Ba2Ni(BO3)2 [C2/m] / r²SCAN+U / electron effective mass: 4.40 m0